According to GGA-PBEsol, BaScNi2Si2 (P4mm) has a mass density of 5.056 g/cc, an average nearest-neighbour interatomic distance of 2.519 Å, a length of lattice vector a of 3.950 Å, a c of 7.490 Å and an average distance from the Sc site to its 9 nearest neighbors of 2.799 Å.
At the r²SCAN level, AlPO3Se (P1, no. 1) shows a mass density of 2.843 g/cc, an average nearest-neighbour interatomic distance of 1.676 Å, a length of lattice vector a of 4.916 Å, a b of 5.086 Å, a c of 5.603 Å and an average distance from the O site to its 2 nearest neighbors of 1.643 Å.
At the GGA-PBEsol level, manganese(II) hexafluorotitanate (P-1, no. 2) shows a mass density of 3.095 g/cc, an average nearest-neighbour interatomic distance of 1.900 Å, a length of lattice vector a of 5.425 Å, a b of 5.426 Å, a c of 5.531 Å and an average distance from the Ti site to its 6 nearest neighbors of 1.876 Å. Experimentally, MnTiF6 (VF3 type, R-3c) has a density of 3.09 g/cm³ (powder, X-ray density).
At the r²SCAN level, IrNiCu (P3m1, no. 156) shows a mass density of 14.01 g/cc, an average nearest-neighbour interatomic distance of 2.515 Å, a length of lattice vector a of 2.632 Å, a c of 6.211 Å and an average distance from the Ir site to its 12 nearest neighbors of 2.619 Å.